Calculated properties

[G₀W₀@r2SCAN] C4NbTa5 (C2/m, monoclinic), start: r²SCAN: quasiparticle weight Z at the Fermi level by G0W0 from r2SCAN = 0.74, narrowing of the bands at the Fermi level by G0W0 from r2SCAN = 0.00 %, occupied bandwidth by G0W0 from r2SCAN = 7.86 eV